Relaxed structures from a DFT study of the aqueous cleavage of the Si-Ge bond of SiH2(OH)-GeH3 (a cluster model of SiGe) by HF with H3O⁺; 3 further explicit waters, its parts already together

They can include metastable forms and fragments. Learned potentials proposed many of the starting structures.

The reactants' complex (1 F, 1 Ge, 16 H, 5 O and 1 Si atoms, charge +1, singlet), relaxed in B3LYP-D4 in a continuum of water:
24
pbc="F F F"
O -0.593 -0.98 1.052
Si 0.473 -1.225 2.32
Ge 2.69 -0.572 1.71
F -0.294 2.747 -0.211
O -2.595 -0.009 -1.989
O -2.061 0.997 0.352
O -0.01 -0.956 -1.545
O 1.276 1.392 -1.351
H -0.287 -1.144 0.118
H 0.448 -2.657 2.717
H -0.056 -0.412 3.442
H 3.677 -0.862 2.859
H 2.751 0.935 1.384
H 3.153 -1.35 0.461
H -1.407 1.746 0.169
H -0.907 -0.741 -1.888
H -2.763 0.625 -2.706
H -3.339 -0.634 -2.014
H -2.359 0.655 -0.559
H -1.508 0.232 0.752
H 0.33 -1.683 -2.089
H 0.869 0.485 -1.455
H 2.071 1.271 -0.805
H 0.442 2.14 -0.723

The products' complex (1 F, 1 Ge, 16 H, 5 O and 1 Si atoms, charge +1, singlet), relaxed in B3LYP-D4 in a continuum of water:
24
pbc="F F F"
O -1.401 0.377 -0.799
Si -1.937 -0.574 -2.017
Ge 1.926 -1.295 -0.873
F -3.295 0.074 -2.629
O -1.084 0.151 1.784
O 0.715 1.949 1.786
O -0.089 -2.146 2.367
O 0.449 2.261 -0.962
H -0.738 1.113 -0.952
H -2.322 -1.876 -1.451
H -0.975 -0.626 -3.13
H 1.936 -0.708 0.548
H 3.136 -2.228 -1.056
H 1.994 -0.158 -1.906
H 0.478 2.76 2.263
H 0.206 3.121 -1.342
H -1.301 0.138 0.8
H -0.352 0.879 1.876
H 0.702 2.188 0.829
H 0.63 -2.099 -1.083
H -0.677 -0.757 2.03
H -0.056 -2.315 3.323
H 0.836 -2.186 2.071
H 1.217 1.957 -1.476

An intermediate (1 F, 1 Ge, 16 H, 5 O and 1 Si atoms, charge +1, singlet), relaxed in B3LYP-D4 in a continuum of water:
24
pbc="F F F"
O -1.179 0.071 1.054
Si -1.427 1.438 0.04
Ge -1.731 3.065 1.909
F -1.215 0.235 -1.352
O 2.549 -0.096 -0.381
O 0.832 -0.841 -2.235
O 0.753 -1.55 0.919
O 0.379 -3.192 -1.134
H -1.305 0.241 2
H -2.772 1.708 -0.531
H -0.238 2.153 -0.496
H -2.914 2.831 2.904
H -2.023 4.491 1.34
H -0.514 3.304 2.861
H 2.561 0.852 -0.168
H -0.069 -0.908 0.952
H -0.507 -3.564 -1.279
H 3.479 -0.374 -0.422
H 1.579 -0.505 -1.647
H -0.015 -0.356 -1.904
H 0.565 -2.259 0.231
H 1.514 -1.008 0.546
H 0.697 -1.804 -1.967
H 1 -3.933 -1.24

An intermediate (1 F, 1 Ge, 16 H, 5 O and 1 Si atoms, charge +1, singlet), relaxed in B3LYP-D4 in a continuum of water:
24
pbc="F F F"
O 1.743 -1.887 0.945
Si 1.106 0.258 1.53
Ge -1.052 -0.76 1.644
F 0.694 1.854 1.972
O 0.614 -2.309 -1.517
O -1.175 3.079 0.377
O 0.275 0.273 -2.355
O -1.75 1.348 -1.374
H 2.708 -1.986 0.915
H 1.693 0.559 0.21
H 2.066 -0.03 2.613
H -1.091 -1.826 2.758
H -2.137 0.295 1.949
H -1.423 -1.451 0.317
H -0.879 0.874 -1.757
H -2.304 0.669 -0.949
H -0.249 -2.723 -1.35
H 1.053 -2.886 -2.163
H -0.478 2.751 0.985
H -0.815 3.885 -0.026
H 1.071 0.742 -2.053
H 0.397 -0.666 -2.059
H 1.424 -2.114 0.037
H -1.492 2.052 -0.647

An intermediate (1 F, 1 Ge, 16 H, 5 O and 1 Si atoms, charge +1, singlet), relaxed in B3LYP-D4 in a continuum of water:
24
pbc="F F F"
O -1.808 0.065 0.994
Si -1.811 1.22 2.157
Ge -1.055 0.868 -2.007
F -0.288 1.791 2.324
O -0.77 -2.253 0.962
O 0.916 -1.949 -0.944
O 2.648 -0.388 0.238
O 1.649 1.866 0.2
H -1.237 -1.331 1.022
H -2.627 2.381 1.767
H -2.167 0.597 3.44
H -1.759 1.369 -3.337
H -0.223 -0.31 -2.717
H 0.158 1.917 -2.074
H -0.106 -2.203 0.177
H 1.266 -2.752 -1.368
H -1.443 -2.928 0.754
H 1.031 1.945 0.952
H -1.686 0.36 0.002
H 0.487 -1.421 -1.658
H 2.211 0.607 0.213
H 2.028 -1.025 -0.251
H 3.497 -0.371 -0.24
H 1.089 1.943 -0.603
